Simulation summary

compound  symmetry  system  method  remark  result
baddeleyite-type hafnium oxide  -  interstitial ruthenium, spin-polarized, total moment 1 μB at charge state +1 and 0 μB at charge state 0  r²SCAN  the host also self-traps holes; such barriers missed their lab check, and real ones can be far lower  ΔE_b for h⁺ capture (Marcus), initial charge state 0 1.34 eV
amorphous InGaZnO4 with 6.9 OH per nm²  -  In atom (bonded to 2 O of the surface) of intact adsorbed InCp, coverage 0.86 per nm²  PBEsol ΔSCF on r²SCAN+rVV10 geometries  its lab check passed, but had no case like this; one small patch, and a learned potential made the glass; the surface is metastable, as it has a lower form; partly dissociated, with a bond stretched by over 18%; its calibration, in a metal, may not carry over  In 3d5/2 core-level binding energy (CLBE, from the surface's pre-adsorption vacuum level, aligned to one measured peak) 449.46 eV
gaseous InH2(OEt)  -  name: ethoxodihydridoindium  ωB97X-D3(BJ)  -  Hirshfeld charge of the indium atom 0.57 e; least positive Hirshfeld partial charge on a single terminal hydrogen at the indium center -0.13 e; highest Hirshfeld atomic charge of a terminal hydrogen bound to the central indium -0.12 e; Hirshfeld charge on the ethoxy ligand -0.32 e
product adduct of CH2C(O)OH and Si(OH)(OSiH3)3 resulting from the gas-phase reaction between CH3C(O)OH and Si(O)(OSiH3)3  -  doublet; second reactant: a molecular model of a non-bridging oxygen, which is an Si-O radical; surface modeled: silica  r²SCAN-D4//ωB97X-D3(BJ)  not checked against measurements  enthalpy at 298 K with respect to the infinitely separated reactants -148.2 kJ mol⁻¹
bare Ru(0001)  -  (cyclopentadienyl)tris(dimethylamido)hafnium adsorbed on a full inhibitor layer of isopropanol (bound by iPrOH → C3H7O* + ½ H2; 3.8 per nm²), 1.57 nm² cell  optB88-vdW//r²SCAN+rVV10  not checked against measurements  energy change on adsorption of the intact molecule (negative if bound) -0.82 eV
gaseous AlCl2(NHMe)⁻  -  doublet, anion of: dichloro(methylamido)aluminium  ωB97X-D3(BJ)  -  vibrational zero-point energy 1.526 eV
5-layer stack of WSe2 in AbA BcB CaC AbA CaC stacking  -  stacking notation starts at the bottom, capitals mark anions  optB86b-vdW  not checked against measurements  VBM relative to the vacuum level above -5.040 eV; energy of the conduction band bottom with the top-side vacuum level set to zero -3.979 eV
gaseous sulfuryl chloride (SO2Cl2)  -  Cl atom (bonded to S; one of 2 alike), isolated molecular species  r²SCAN on r²SCAN+rVV10 geometries  -  Bader atomic charge q(Cl) in the electronic ground state -0.20 e; Bader charge of Cl with the core hole (hole charge included) 0.30 e
the reaction Al(CH3)2Cl2* + NiCl* → Al(CH3)Cl2* + Ni(CH3)Cl* on Al/Ni-terminated NiAl(110)  -  -  r²SCAN+rVV10//rev-vdW-DF2  this method puts whole depositions too far uphill  ΔE of reaction with adsorbates at infinite separation -0.87 eV
adsorbed SO2 on clean TiN(100)  -  non-dissociative adsorption, θ = 0.86 nm⁻²  rev-vdW-DF2  -  shortest O_ads–Ti_surf bond distance 2.04 Å
Si (silicon)  Fd-3m  primary Si recoil, primary knock-on atom with 4 bonds to Si, directed along [0.72 1 0.27], 24° from head-on with a bonded neighbor, aimed 1.0 Å wide of the Si atom 2.1 Å ahead, 144-atom system at 0 K  r²SCAN molecular dynamics  -  greatest distance of the primary recoil atom from its original site for an initial kinetic energy of 18.8 eV 2.80 Å; greatest distance of the primary recoil atom from its original site for an initial kinetic energy of 20.6 eV 2.85 Å
reaction Al(iPr-amd)Cl* → AlCl* + iPr-amd* on Al/Co-terminated CoAl(110)  -  iPr-amd: N,N'-diisopropylacetamidinate  rev-vdW-DF2  this method missed its lab check; the program warned about an electronic state  E_TS − E_IS, with the adsorbed reactant as initial state 0.75 eV
SiCl4* dissociation into SiCl3* and Cl* on the Si-terminated (112) surface of tetragonal MoSi2 with 7.3 preadsorbed N atoms per nm²  -  cell cross-section 1.24 nm^2  harmonic transition-state theory on rev-vdW-DF2  this method missed its lab check on clean surfaces' barriers; the surface itself rearranges; the layer has a lower arrangement that the search missed; may include a further rebuilding of the surface  log10 of the rate constant of the forward reaction in s⁻¹ at 200 °C 4.7; log10 of the rate constant of the forward reaction in s⁻¹ at 300 °C 6.0; log10 of the rate constant of the forward reaction in s⁻¹ at 400 °C 6.9
gas-phase dissociative electron attachment e⁻ + SiI(OMe)3 → Si(OMe)3 + I⁻  -  -  r²SCAN-D4//ωB97X-D3(BJ)  not checked against measurements  thermochemical threshold at 0 K 0.48 eV
cyclo[CH2CH2CH2CH2CH] adsorbed on Rh(111)  -  -  rev-vdW-DF2  this method missed its lab check; some starts fell apart, so it may be short-lived  formation energy referenced to gas-phase CH4 and H2 3.32 eV
Mo3Pd2N  P4132  r2SCAN structure  HSE06 + Boltzmann transport with a constant mean free path  the same calculation in r2SCAN missed its lab check; the mean Hall coefficient's sign depends on the scattering that is assumed  ordinary low-field Hall coefficient R_H at 295 K (negative for electrons) 11.8 ×10⁻¹⁰ m³/C
Si dangling bond (backed by one Ge, one O and one Si) with added O near the interface of HfO2/SiO2 on Si0.75Ge0.25(001) strained to Si  -  Si0.75Ge0.25 side, 0.6 Å from interface 1, i.e. the upper (001) face of Si0.75Ge0.25 meeting SiO2  r²SCAN  one site in one model; a lower structure may be missing; the passivant also bonds to other atoms; the defect moves or rebonds away from this site; the same calculation in HSE06 missed its lab check  (+1/-1) charge transition level above the VBM of Si0.75Ge0.25 0.09 eV
cubic diamond (carbon)  -  carbon self-interstitial next to a carbon self-interstitial, charge +1, C2h symmetry, local vibrational mode: the 2nd highest of 5 found about its light atoms, shared by the defect's C and C  HSE06 at r²SCAN's lattice  the defect has a further local mode, which wasn't calculated  harm. freq. 1980 cm^-1
alpha-quartz SiO2  P3221  Fe on Si's site, net spin 4 μB at charge 0 and 5 μB at charge -1, in a metastable form at charge -1  HSE06  from an extrapolated curve; such barriers missed their lab check, and real ones can be far lower  classical hole capture barrier at charge -1 from the configuration coordinate diagram 0.45 eV
Ti_Al substitution at the (101)[010] STGB in θ-CuAl2  -  1.08 solute atoms/nm²  r²SCAN  not checked against measurements; a lower structure of the clean boundary exists  minimum E_seg with respect to an equivalent bulk CuAl2 site (negative if bound) -0.12 eV
yttrium-doped tetragonal Hf0.5Zr0.5O2 (space group P42/nmc) with Y on 6.25% of its cation sites and compensating vacancies on 1.56% of its O sites  -  epitaxial constraint: polar phase (111), biaxial strain -1%, orientation of lowest energy for this phase, 1 SQS, Hf15Zr15Y2O63  r²SCAN  the same calculation in r2SCAN+rVV10 missed its lab check; the tetragonal cell is distorted, and is tetragonal only on average  direction-averaged clamped-strain static permittivity 33.7; strain-clamped static relative permittivity normal to the film, c axis at about 55° to the normal 32.0; lowest principal low-frequency permittivity at constant strain, electronic plus ionic 20.8; intermediate principal static dielectric constant (strain-clamped) 35.9; ε_max^S (static, largest principal value) 44.5
Ga2O3 in the amorphous state  -  O atom (neighbours Ga at 1.83 Å (which has 4 O), Ga at 1.84 Å (4 O), Ga at 1.86 Å (4 O); 2.45 Å from the defect) at an O vacancy holding one H (charge +1; as H on metal; the missing O was bonded to 3 Ga; nearest metals Ga at 1.8 Å, Ga at 1.8 Å, Ga at 2.6 Å, Ga at 3.1 Å and Ga at 3.4 Å)  r²SCAN  such values missed their lab check; a learned potential made the glass  NQCC C_Q for ¹⁷O 6.16 MHz; electric field gradient asymmetry parameter 0.48
gadolinium-doped tetragonal Hf0.5Zr0.5O2 (space group P42/nmc) with Gd on 6.25% of its cation sites and compensating vacancies on 1.56% of its O sites  -  epitaxial constraint: polar phase (001), biaxial strain -1%, orientation of lowest energy for this phase, 1 SQS, Hf15Zr15Gd2O63  LDA  not checked against measurements; the tetragonal cell is distorted, and is tetragonal only on average  shortest pseudocubic lattice parameter 4.965 Å; intermediate pseudocubic lattice constant 5.056 Å; longest pseudocubic lattice parameter 5.161 Å
α-In2Se3-like monolayer Ga2Se3  -  uniform polarization reversal at fixed lattice, at the transition state  r²SCAN+rVV10  not checked against measurements  shortest Ga–Se bond length for 4-coordinate Ga 2.31 Å; longest Ga–Se bond length (4-fold coordinated Ga) 2.48 Å; shortest Ga–Se bond length for 6-coordinate Ga 2.39 Å; longest Ga–Se bond length (6-fold coordinated Ga) 3.20 Å